Formula	Space group	System	Functional	Remark	Result
potassium thallium fluoride (K$_{4}$TlF$_{5}$)	I4, #79	in the unit cell of Rb$_{4}$TlF$_{5}$	LMBJ	-	computed band gap 6.70 eV
AuIn3Sb2Te2	P-4m2	-	WC	-	computed band gap 0.00 eV
BaPbHf2O6	Imm2	-	SevenNet-0+D3(BJ) (machine-learned potential)	-	formation energy -3.09 eV/atom
yttrium scandium oxide (YScO$_{4}$)	Cm, #8	(010) in-plane biaxial strain of +2%	DFT-PBEsol	-	computed band gap 3.39 eV
phosphorus(V) fluoride (PF$_{5}$)	P6$_{3}$/mmc, #194	pressure: 0.5 GPa	HSE06+D3	-	lowest optical phonon at the zone centre (negative if imaginary) 40.62 cm⁻¹
ordered Mg$_{0.5}$Cd$_{0.25}$Zn$_{0.25}$O	R$\bar{3}$m, #166	-	DFT (r2SCAN)	-	mean electron effective mass 0.30 m_e
Ag$_{2}$HgGeSe$_{3}$Te	Cm, #8	pressure: 4 GPa	DFT (LDA)	-	computed band gap 0.00 eV
L12 PtPd$_{3}$	Pm$\bar{3}$m, #221	(001) in-plane biaxial strain of -1%	DFT-PBEsol	-	density of states within about 0.2 eV of the Fermi level 1.854 states/eV per atom; energy relative to the unstrained cell 1.869 meV/atom; mean in-plane stress, positive in tension -2.210 GPa
Ti$_{2}$VMo$_{2}$ intermetallic	R$\bar{3}$m, #166	-	MACE-MPA-0 (machine-learned potential)	without LO-TO splitting	highest zone-center phonon frequency 247 cm-1
Y4Sn3Ge	Cm	-	DFT-PBEsol	-	volume 25.5 Å³/atom
Ag$_{2}$In intermetallic	Pmmn, #59	-	DFT-PBEsol	-	formation energy -0.04 eV/atom
Zn$_{4}$SeS$_{3}$Br$_{4}$	P1, #1	-	r2SCAN+D3(BJ)	without LO-TO splitting	highest zone-center phonon frequency 467 cm-1